Q: What does CCSD(T)//ωB97X-D3(BJ) give for the gas-phase EI fragmentation PtS$_{2}$ + e⁻ → [PtS]⁺ + S + 2e⁻ (remark: not checked against measurements; a large triples correction)?
A: The minimum energy thermochemically required for the reaction at 0 K is 12.79 eV.

Task: estimate the r2SCAN-D4//ωB97X-D3(BJ) result for the gas-phase dissociative ionization e⁻ + AsCl2(SMe) → AsCl2⁺ + SMe + 2 e⁻ (remark: not checked against measurements).
Answer: minimum energy thermochemically required for the reaction at 0 K 11.08 eV

Task: estimate the ωB97M-V//ωB97X-D3(BJ) result for the gas-phase ion-pair formation e⁻ + AlCpH2 → AlCpH⁺ + H⁻ + e⁻ (remark: not checked against measurements).
Answer: minimum energy thermochemically required for the reaction at 0 K 7.87 eV

Task: estimate the r2SCAN-D4//ωB97X-D3(BJ) result for the gas-phase ion-pair formation e⁻ + ZrF4(NHMe2) → ZrF4⁻ + HNMe2⁺ + e⁻ (remark: not checked against measurements).
Answer: minimum energy thermochemically required for the reaction at 0 K 8.48 eV

Task: estimate the B2GP-PLYP-D3(BJ)//ωB97X-D3(BJ) result for the gas-phase dissociative electron attachment e⁻ + IrCp(cod) → IrCp⁻ + cod (cod: 1,5-cyclooctadiene) (remark: not checked against measurements).
Answer: minimum energy thermochemically required for the reaction at 0 K 4.52 eV

Q: What does PBE0-D3(BJ)//ωB97X-D3(BJ) give for the gas-phase dissociative ionization e⁻ + SiEtF → SiEt⁺ + F + 2 e⁻ (remark: not checked against measurements)?
A: The minimum energy thermochemically required for the reaction at 0 K is 12.90 eV.

Task: estimate the B2GP-PLYP-D3(BJ)//ωB97X-D3(BJ) result for the gas-phase ion-pair formation e⁻ + SiMe2(OMe) → SiMe(OMe)⁺ + CH3⁻ + e⁻ (remark: not checked against measurements).
Answer: minimum energy thermochemically required for the reaction at 0 K 10.02 eV

Task: estimate the B2GP-PLYP-D3(BJ)//ωB97X-D3(BJ) result for the gas-phase ion-pair formation e⁻ + SiMe(SH) → SiMe⁺ + SH⁻ + e⁻ (remark: not checked against measurements).
Answer: minimum energy thermochemically required for the reaction at 0 K 8.52 eV

Q: What does CCSD(T)//ωB97X-D3(BJ) give for the gas-phase dissociative electron attachment e⁻ + ScH(vinyl)2 → ScH(vinyl) + C2H3⁻ (remark: not checked against measurements)?
A: The minimum energy thermochemically required for the reaction at 0 K is 3.05 eV.

Task: estimate the PBE0-D3(BJ)//ωB97X-D3(BJ) result for the dipolar dissociation (DD) channel e⁻ + SiH$_{3}$(OH) → [OH]⁻ + [SiH$_{3}$]⁺ + e⁻ (gas phase) (remark: not checked against measurements).
Answer: minimum energy thermochemically required for the reaction at 0 K 11.65 eV

Task: estimate the PBE0-D3(BJ)//ωB97X-D3(BJ) result for ion-pair production in the gas phase (e + YFCl$_{2}$ → YCl$_{2}$⁺ + F⁻ + e) (remark: not checked against measurements).
Answer: minimum energy thermochemically required for the reaction at 0 K 9.99 eV

Q: What does B2GP-PLYP-D3(BJ)//ωB97X-D3(BJ) give for the gas-phase dissociative electron attachment e⁻ + AuMe3 → AuMe2 + CH3⁻ (remark: not checked against measurements)?
A: The minimum energy thermochemically required for the reaction at 0 K is 1.75 eV.

Q: What does r2SCAN-D4//ωB97X-D3(BJ) give for the gas-phase dissociative electron attachment e⁻ + Ga(O)H → GaH⁻ + O (remark: not checked against measurements)?
A: The minimum energy thermochemically required for the reaction at 0 K is 4.26 eV.

Q: What does B2GP-PLYP-D3(BJ)//ωB97X-D3(BJ) give for the gas-phase dissociative ionization e⁻ + TiF4(thf) → TiF4 + THF⁺ + 2 e⁻ (thf: tetrahydrofuran) (remark: not checked against measurements)?
A: The minimum energy thermochemically required for the reaction at 0 K is 10.11 eV.

Q: What does ωB97M-V//ωB97X-D3(BJ) give for dissociative electron attachment to gas-phase SbCl$_{4}$ yielding Cl⁻ and SbCl$_{3}$ (remark: not checked against measurements)?
A: The minimum energy thermochemically required for the reaction at 0 K is -2.71 eV.

Task: estimate the ωB97M-V//ωB97X-D3(BJ) result for the gas-phase dissociative electron attachment e⁻ + GaMe(SiMe3) → GaMe + SiMe3⁻ (remark: not checked against measurements).
Answer: minimum energy thermochemically required for the reaction at 0 K 0.30 eV

Q: What does ωB97M-V//ωB97X-D3(BJ) give for the reaction Si(O)H(OH)(g) + e⁻ → Si(O)H⁺(g, rearranged) + OH(g) + 2e⁻ (remark: not checked against measurements)?
A: The minimum energy thermochemically required for the reaction at 0 K is 11.42 eV.

Task: estimate the PBE0-D3(BJ)//ωB97X-D3(BJ) result for dissociative electron attachment to gas-phase RuI(CO)$_{2}$ yielding I⁻ and Ru(CO)$_{2}$ (remark: not checked against measurements).
Answer: minimum energy thermochemically required for the reaction at 0 K -0.04 eV

Q: What does PBE0-D3(BJ)//ωB97X-D3(BJ) give for the gas-phase reaction e + W(NH$_{3}$) → NH$_{3}$⁺ + W + 2e (remark: not checked against measurements; a ground state's spin is unsure)?
A: The minimum energy thermochemically required for the reaction at 0 K is 10.78 eV.

Task: estimate the ωB97M-V//ωB97X-D3(BJ) result for the gas-phase ion-pair formation e⁻ + Ir(SiH3)(CO)2 → Ir(SiH3)(CO)⁻ + CO⁺ + e⁻ (remark: not checked against measurements; includes a large, rough spin-orbit shift).
Answer: minimum energy thermochemically required for the reaction at 0 K 13.98 eV

Task: estimate the CCSD(T)//ωB97X-D3(BJ) result for dissociative electron ionisation of isolated AuCl(N$_{2}$) (products: AuCl, N$_{2}$⁺, 2 e⁻) (remark: not checked against measurements).
Answer: minimum energy thermochemically required for the reaction at 0 K 16.73 eV

Q: What does ωB97M-V//ωB97X-D3(BJ) give for the gas-phase dissociative electron attachment e⁻ + BH(NEtMe) → BH⁻ + NEtMe (remark: not checked against measurements)?
A: The minimum energy thermochemically required for the reaction at 0 K is 4.39 eV.

Task: estimate the ωB97M-V//ωB97X-D3(BJ) result for the gas-phase dissociative electron attachment e⁻ + Al(allyl)2 → Al(allyl) + allyl⁻ (remark: not checked against measurements).
Answer: minimum energy thermochemically required for the reaction at 0 K 0.56 eV

Q: What does PBE0-D3(BJ)//ωB97X-D3(BJ) give for the gas-phase dissociative electron attachment e⁻ + TiFCl → TiCl⁻ + F (remark: not checked against measurements)?
A: The minimum energy thermochemically required for the reaction at 0 K is 5.26 eV.

Task: estimate the r2SCAN-D4//ωB97X-D3(BJ) result for the gas-phase dissociative ionization e⁻ + SnCl2(OMe) → SnCl(OMe) + Cl⁺ + 2 e⁻ (remark: not checked against measurements).
Answer: minimum energy thermochemically required for the reaction at 0 K 15.02 eV

Q: What does r2SCAN-D4//ωB97X-D3(BJ) give for the gas-phase EI fragmentation CaI$_{2}$ + e⁻ → [CaI]⁺ + I + 2e⁻ (remark: not checked against measurements)?
A: The minimum energy thermochemically required for the reaction at 0 K is 9.60 eV.

Task: estimate the r2SCAN-D4//ωB97X-D3(BJ) result for the gas-phase dissociative ionization e⁻ + BCpCl2 → BCl2 + Cp⁺ + 2 e⁻ (remark: not checked against measurements).
Answer: minimum energy thermochemically required for the reaction at 0 K 11.51 eV

Q: What does B2GP-PLYP-D3(BJ)//ωB97X-D3(BJ) give for the gas-phase electron-impact dissociative ionization MoClBr$_{4}$ + e⁻ → Br⁺ + MoClBr$_{3}$ + 2e⁻ (remark: not checked against measurements)?
A: The minimum energy thermochemically required for the reaction at 0 K is 13.20 eV.

Task: estimate the PBE0-D3(BJ)//ωB97X-D3(BJ) result for the gas-phase EI fragmentation TiCl$_{4}$ + e⁻ → [TiCl$_{3}$]⁺ + Cl + 2e⁻ (remark: not checked against measurements).
Answer: minimum energy thermochemically required for the reaction at 0 K 12.77 eV

Q: What does CCSD(T)//ωB97X-D3(BJ) give for the gas-phase dissociative ionization e⁻ + GaH2(SiMe3) → GaH(SiMe3) + H⁺ + 2 e⁻ (remark: not checked against measurements)?
A: The minimum energy thermochemically required for the reaction at 0 K is 16.92 eV.

Q: What does PBE0-D3(BJ)//ωB97X-D3(BJ) give for the gas-phase ion-pair formation e⁻ + GeMe3(iPr) → GeMe2(iPr)⁺ + CH3⁻ + e⁻ (remark: not checked against measurements)?
A: The minimum energy thermochemically required for the reaction at 0 K is 9.56 eV.

Q: What does PBE0-D3(BJ)//ωB97X-D3(BJ) give for dissociative electron attachment to gas-phase SiF$_{3}$O yielding SiOF$_{2}$⁻ + F (remark: not checked against measurements)?
A: The minimum energy thermochemically required for the reaction at 0 K is 2.54 eV.